When hexagonal WMoSe2S2 (P-6m2) (temperature: 300) is calculated with Boltzmann equation in r2SCAN+rVV10, the orientation-averaged phonon thermal conductivity at 300 K from r²SCAN Boltzmann transport calculations is 59.55 W/mK, the minimum over directions of the lattice thermal conductivity (LTC) at 300 K using r²SCAN with a dispersion correction is 2.45 W/mK, the ratio of maximum to minimum directional lattice thermal conductivity at 300 K from the Boltzmann transport equation with the r2SCAN functional is 36.01, the mean phonon Γ/ω (r2SCAN+vdW, 300 K) is 0.2 % and the Wigner coherence term as a fraction of the total lattice thermal conductivity at 300 K (r2SCAN, Boltzmann transport) is 0.00 %.
We ran Boltzmann equation in r2SCAN on schafarzikite-type ZnSb2O4 (temperature: 300) and found that its orientation-averaged phonon thermal conductivity at 300 K from r²SCAN Boltzmann transport calculations is 1.90 W/mK, its r2SCAN BTE phonon thermal conductivity κph in the direction of poorest heat conduction at 300 K is 1.51 W/mK, its ratio of maximum to minimum directional lattice thermal conductivity at 300 K from the Boltzmann transport equation with the r2SCAN functional is 1.78, its average phonon linewidth-to-frequency ratio at 300 K from the Boltzmann transport equation with r2SCAN is 3.26 % and its Wigner coherence term as a fraction of the total lattice thermal conductivity at 300 K (r2SCAN, Boltzmann transport) is 19.44 %.
When rhombohedral ScSiTe3 (R-3) (temperature: 300) is calculated with Boltzmann equation in r2SCAN+rVV10 (remark: relaxed again to a c axis 8% shorter than its try's), the orientation-averaged phonon thermal conductivity at 300 K from r²SCAN Boltzmann transport calculations is 4.71 W/mK, the r2SCAN BTE phonon thermal conductivity κph in the direction of poorest heat conduction at 300 K is 1.13 W/mK, the ratio of maximum to minimum directional lattice thermal conductivity at 300 K from the Boltzmann transport equation with the r2SCAN functional is 5.76, the average phonon linewidth-to-frequency ratio at 300 K from the Boltzmann transport equation with r2SCAN is 1.05 % and the Wigner coherence term as a fraction of the total lattice thermal conductivity at 300 K (r2SCAN, Boltzmann transport) is 1.68 %.
When cubic KBaYWO6 (F-43m) (temperature: 300) is calculated with Boltzmann equation in r2SCAN, the orientation-averaged phonon thermal conductivity at 300 K from r²SCAN Boltzmann transport calculations is 3.65 W/mK, the r2SCAN BTE phonon thermal conductivity κph in the direction of poorest heat conduction at 300 K is 3.65 W/mK, the ratio of maximum to minimum directional lattice thermal conductivity at 300 K from the Boltzmann transport equation with the r2SCAN functional is 1.00, the average phonon linewidth-to-frequency ratio at 300 K from the Boltzmann transport equation with r2SCAN is 2.90 % and the Wigner coherence term as a fraction of the total lattice thermal conductivity at 300 K (r2SCAN, Boltzmann transport) is 11.31 %.
We ran Boltzmann equation in r2SCAN on orthorhombic AlSbO4 (Cmmm) (temperature: 300, grain: 20) and found that its orientation-averaged phonon thermal conductivity at 300 K from r²SCAN Boltzmann transport calculations is 44.89 W/mK, its r2SCAN BTE phonon thermal conductivity κph in the direction of poorest heat conduction at 300 K is 28.44 W/mK, its ratio of maximum to minimum directional lattice thermal conductivity at 300 K from the Boltzmann transport equation with the r2SCAN functional is 2.06, its average phonon linewidth-to-frequency ratio at 300 K from the Boltzmann transport equation with r2SCAN is 0.70 %, its Wigner coherence term as a fraction of the total lattice thermal conductivity at 300 K (r2SCAN, Boltzmann transport) is 1.00 % and its average lattice thermal conductivity at 300 K for a grain size of 20 nm (r2SCAN) is 12.6 W/mK.
We ran Boltzmann equation in r2SCAN on hexagonal RaMnO3 (P63/mmc) (temperature: 300) (remark: without scattering by spins) and found that its orientation-averaged phonon thermal conductivity at 300 K from r²SCAN Boltzmann transport calculations is 18.00 W/mK, its κ_lat along the lowest-conductivity axis (T = 300 K, r²SCAN) is 3.46 W/mK and its lattice thermal conductivity anisotropy κ_max/κ_min at 300 K (r2SCAN) is 13.6.
We ran Boltzmann equation in r2SCAN on BIBO (BiB3O6) (temperature: 300) and found that its orientation-averaged phonon thermal conductivity at 300 K from r²SCAN Boltzmann transport calculations is 4.38 W/mK, its κ_lat along the lowest-conductivity axis (T = 300 K, r²SCAN) is 1.81 W/mK, its lattice thermal conductivity anisotropy κ_max/κ_min at 300 K (r2SCAN) is 4.5, its mean relative phonon linewidth at 300 K (r2SCAN) is 4.3 % and its Wigner coherence term as a fraction of the total lattice thermal conductivity at 300 K (r2SCAN, Boltzmann transport) is 6.13 %.
We ran Boltzmann equation in r2SCAN on monoclinic RuP4 (C2/c) (temperature: 300) and found that its orientation-averaged phonon thermal conductivity at 300 K from r²SCAN Boltzmann transport calculations is 17.49 W/mK, its r2SCAN BTE phonon thermal conductivity κph in the direction of poorest heat conduction at 300 K is 16.93 W/mK, its ratio of maximum to minimum directional lattice thermal conductivity at 300 K from the Boltzmann transport equation with the r2SCAN functional is 1.06, its average phonon linewidth-to-frequency ratio at 300 K from the Boltzmann transport equation with r2SCAN is 0.45 % and its Wigner coherence term as a fraction of the total lattice thermal conductivity at 300 K (r2SCAN, Boltzmann transport) is 3.48 %.
We ran Boltzmann equation in r2SCAN+rVV10 on MgCd3Sb4 (Pc) (temperature: 300) and found that its orientation-averaged phonon thermal conductivity at 300 K from r²SCAN Boltzmann transport calculations is 1.21 W/mK, its r2SCAN BTE phonon thermal conductivity κph in the direction of poorest heat conduction at 300 K is 1.12 W/mK, its ratio of maximum to minimum directional lattice thermal conductivity at 300 K from the Boltzmann transport equation with the r2SCAN functional is 1.21, its average phonon linewidth-to-frequency ratio at 300 K from the Boltzmann transport equation with r2SCAN is 4.05 % and its Wigner coherence term as a fraction of the total lattice thermal conductivity at 300 K (r2SCAN, Boltzmann transport) is 10.46 %.
When orthorhombic Sr2HfSe4 (Pbam) (temperature: 300) is calculated with Boltzmann equation in r2SCAN+rVV10, the orientation-averaged phonon thermal conductivity at 300 K from r²SCAN Boltzmann transport calculations is 1.56 W/mK, the r2SCAN BTE phonon thermal conductivity κph in the direction of poorest heat conduction at 300 K is 0.86 W/mK, the ratio of maximum to minimum directional lattice thermal conductivity at 300 K from the Boltzmann transport equation with the r2SCAN functional is 2.88, the average phonon linewidth-to-frequency ratio at 300 K from the Boltzmann transport equation with r2SCAN is 6.26 % and the Wigner coherence term as a fraction of the total lattice thermal conductivity at 300 K (r2SCAN, Boltzmann transport) is 16.00 %.
When rhombohedral PbZnTe2 (R3m) (temperature: 300) is calculated with Boltzmann equation in r2SCAN+rVV10, the orientation-averaged phonon thermal conductivity at 300 K from r²SCAN Boltzmann transport calculations is 1.77 W/mK, the r2SCAN BTE phonon thermal conductivity κph in the direction of poorest heat conduction at 300 K is 1.16 W/mK, the ratio of maximum to minimum directional lattice thermal conductivity at 300 K from the Boltzmann transport equation with the r2SCAN functional is 1.79, the average phonon linewidth-to-frequency ratio at 300 K from the Boltzmann transport equation with r2SCAN is 1.86 % and the Wigner coherence term as a fraction of the total lattice thermal conductivity at 300 K (r2SCAN, Boltzmann transport) is 2.05 %.
We ran Boltzmann equation in r2SCAN on orthorhombic MgGaAlO4 (Imma) (temperature: 300, grain: 20) and found that its orientation-averaged phonon thermal conductivity at 300 K from r²SCAN Boltzmann transport calculations is 40.05 W/mK, its r2SCAN BTE phonon thermal conductivity κph in the direction of poorest heat conduction at 300 K is 38.14 W/mK, its ratio of maximum to minimum directional lattice thermal conductivity at 300 K from the Boltzmann transport equation with the r2SCAN functional is 1.09, its average phonon linewidth-to-frequency ratio at 300 K from the Boltzmann transport equation with r2SCAN is 0.71 %, its Wigner coherence term as a fraction of the total lattice thermal conductivity at 300 K (r2SCAN, Boltzmann transport) is 1.57 % and its average lattice thermal conductivity at 300 K for a grain size of 20 nm (r2SCAN) is 10.1 W/mK.
We ran Boltzmann equation in r2SCAN on rhombohedral SrZrN2 (R-3m) (temperature: 300) and found that its orientation-averaged phonon thermal conductivity at 300 K from r²SCAN Boltzmann transport calculations is 4.46 W/mK, its r2SCAN BTE phonon thermal conductivity κph in the direction of poorest heat conduction at 300 K is 3.66 W/mK, its ratio of maximum to minimum directional lattice thermal conductivity at 300 K from the Boltzmann transport equation with the r2SCAN functional is 1.33, its average phonon linewidth-to-frequency ratio at 300 K from the Boltzmann transport equation with r2SCAN is 6.77 % and its Wigner coherence term as a fraction of the total lattice thermal conductivity at 300 K (r2SCAN, Boltzmann transport) is 8.72 %.
We ran Boltzmann equation in r2SCAN on tetragonal CuAu3Ga2Al2Te8 (P-4) (temperature: 300) and found that its orientation-averaged phonon thermal conductivity at 300 K from r²SCAN Boltzmann transport calculations is 0.35 W/mK, its r2SCAN BTE phonon thermal conductivity κph in the direction of poorest heat conduction at 300 K is 0.30 W/mK, its ratio of maximum to minimum directional lattice thermal conductivity at 300 K from the Boltzmann transport equation with the r2SCAN functional is 1.22 and its average phonon linewidth-to-frequency ratio at 300 K from the Boltzmann transport equation with r2SCAN is 7.78 %.
We ran Boltzmann equation in r2SCAN+rVV10 on monoclinic Se8S (P2/c) (temperature: 300) and found that its orientation-averaged phonon thermal conductivity at 300 K from r²SCAN Boltzmann transport calculations is 0.95 W/mK, its r2SCAN BTE phonon thermal conductivity κph in the direction of poorest heat conduction at 300 K is 0.39 W/mK, its ratio of maximum to minimum directional lattice thermal conductivity at 300 K from the Boltzmann transport equation with the r2SCAN functional is 4.98, its average phonon linewidth-to-frequency ratio at 300 K from the Boltzmann transport equation with r2SCAN is 5.15 % and its Wigner coherence term as a fraction of the total lattice thermal conductivity at 300 K (r2SCAN, Boltzmann transport) is 19.04 %.
When trigonal HgSe4 (P3121) (temperature: 300) is calculated with Boltzmann equation in r2SCAN+rVV10, the orientation-averaged phonon thermal conductivity at 300 K from r²SCAN Boltzmann transport calculations is 0.67 W/mK, the r2SCAN BTE phonon thermal conductivity κph in the direction of poorest heat conduction at 300 K is 0.58 W/mK, the ratio of maximum to minimum directional lattice thermal conductivity at 300 K from the Boltzmann transport equation with the r2SCAN functional is 1.48, the average phonon linewidth-to-frequency ratio at 300 K from the Boltzmann transport equation with r2SCAN is 2.88 % and the Wigner coherence term as a fraction of the total lattice thermal conductivity at 300 K (r2SCAN, Boltzmann transport) is 16.78 %.
When orthorhombic Na2AgBi (Cmcm) (temperature: 300) is calculated with Boltzmann equation in r2SCAN+rVV10, the orientation-averaged phonon thermal conductivity at 300 K from r²SCAN Boltzmann transport calculations is 1.18 W/mK, the r2SCAN BTE phonon thermal conductivity κph in the direction of poorest heat conduction at 300 K is 0.97 W/mK, the ratio of maximum to minimum directional lattice thermal conductivity at 300 K from the Boltzmann transport equation with the r2SCAN functional is 1.60, the average phonon linewidth-to-frequency ratio at 300 K from the Boltzmann transport equation with r2SCAN is 4.43 % and the Wigner coherence term as a fraction of the total lattice thermal conductivity at 300 K (r2SCAN, Boltzmann transport) is 7.41 %.
When CdIn6As4Se4 (F-43m) (temperature: 300) is calculated with Boltzmann equation in r2SCAN+rVV10, the orientation-averaged phonon thermal conductivity at 300 K from r²SCAN Boltzmann transport calculations is 5.31 W/mK, the r2SCAN BTE phonon thermal conductivity κph in the direction of poorest heat conduction at 300 K is 5.31 W/mK, the ratio of maximum to minimum directional lattice thermal conductivity at 300 K from the Boltzmann transport equation with the r2SCAN functional is 1.00, the average phonon linewidth-to-frequency ratio at 300 K from the Boltzmann transport equation with r2SCAN is 1.16 % and the Wigner coherence term as a fraction of the total lattice thermal conductivity at 300 K (r2SCAN, Boltzmann transport) is 2.68 %.
We ran Boltzmann equation in r2SCAN on CsInSb4 (Pnma) (temperature: 300) and found that its orientation-averaged phonon thermal conductivity at 300 K from r²SCAN Boltzmann transport calculations is 1.23 W/mK, its r2SCAN BTE phonon thermal conductivity κph in the direction of poorest heat conduction at 300 K is 0.50 W/mK, its ratio of maximum to minimum directional lattice thermal conductivity at 300 K from the Boltzmann transport equation with the r2SCAN functional is 5.21, its average phonon linewidth-to-frequency ratio at 300 K from the Boltzmann transport equation with r2SCAN is 1.09 % and its Wigner coherence term as a fraction of the total lattice thermal conductivity at 300 K (r2SCAN, Boltzmann transport) is 6.49 %.
We ran Boltzmann equation in r2SCAN+rVV10 on trigonal YIn7N8 (P3m1) (temperature: 300, grain: 20) and found that its orientation-averaged phonon thermal conductivity at 300 K from r²SCAN Boltzmann transport calculations is 49.33 W/mK, its r2SCAN BTE phonon thermal conductivity κph in the direction of poorest heat conduction at 300 K is 46.54 W/mK, its ratio of maximum to minimum directional lattice thermal conductivity at 300 K from the Boltzmann transport equation with the r2SCAN functional is 1.18, its average phonon linewidth-to-frequency ratio at 300 K from the Boltzmann transport equation with r2SCAN is 0.30 % and its r²SCAN+rVV10 κl,avg at T = 300 K and grain size d = 20 nm is 8.55 W/mK.
We ran Boltzmann equation in r2SCAN on monoclinic TiO2 (C2/m) (temperature: 300) and found that its orientation-averaged phonon thermal conductivity at 300 K from r²SCAN Boltzmann transport calculations is 5.61 W/mK, its κ_lat along the lowest-conductivity axis (T = 300 K, r²SCAN) is 3.63 W/mK, its lattice thermal conductivity anisotropy κ_max/κ_min at 300 K (r2SCAN) is 2.4, its mean relative phonon linewidth at 300 K (r2SCAN) is 2.7 % and its Wigner coherence term as a fraction of the total lattice thermal conductivity at 300 K (r2SCAN, Boltzmann transport) is 13.53 %. In experiments on TiO2 (P42/mnm), the thermal conductivity is 8.4 W/(m K) (polycrystal, 300 K, sample density 4157 kg/m3).
We ran Boltzmann equation in r2SCAN on trigonal CaMg2N2 (P-3m1) (temperature: 300, grain: 20) and found that its orientation-averaged phonon thermal conductivity at 300 K from r²SCAN Boltzmann transport calculations is 15.58 W/mK, its r2SCAN BTE phonon thermal conductivity κph in the direction of poorest heat conduction at 300 K is 13.26 W/mK, its ratio of maximum to minimum directional lattice thermal conductivity at 300 K from the Boltzmann transport equation with the r2SCAN functional is 1.26, its average phonon linewidth-to-frequency ratio at 300 K from the Boltzmann transport equation with r2SCAN is 1.57 %, its Wigner coherence term as a fraction of the total lattice thermal conductivity at 300 K (r2SCAN, Boltzmann transport) is 1.99 % and its average lattice thermal conductivity at 300 K for a grain size of 20 nm (r2SCAN) is 7 W/mK.
When MnGe3O8 (Cmmm) (temperature: 300) is calculated with Boltzmann equation in r2SCAN (remark: without scattering by spins), the orientation-averaged phonon thermal conductivity at 300 K from r²SCAN Boltzmann transport calculations is 40.13 W/mK, the κ_lat along the lowest-conductivity axis (T = 300 K, r²SCAN) is 32.3 W/mK and the ratio of maximum to minimum directional lattice thermal conductivity at 300 K from the Boltzmann transport equation with the r2SCAN functional is 1.61.
We ran Boltzmann equation in r2SCAN on zinc-blende MgTe (temperature: 300) and found that its orientation-averaged phonon thermal conductivity at 300 K from r²SCAN Boltzmann transport calculations is 18.10 W/mK, its r2SCAN BTE phonon thermal conductivity κph in the direction of poorest heat conduction at 300 K is 18.10 W/mK, its ratio of maximum to minimum directional lattice thermal conductivity at 300 K from the Boltzmann transport equation with the r2SCAN functional is 1.00, its average phonon linewidth-to-frequency ratio at 300 K from the Boltzmann transport equation with r2SCAN is 0.78 % and its Wigner coherence term as a fraction of the total lattice thermal conductivity at 300 K (r2SCAN, Boltzmann transport) is 0.64 %.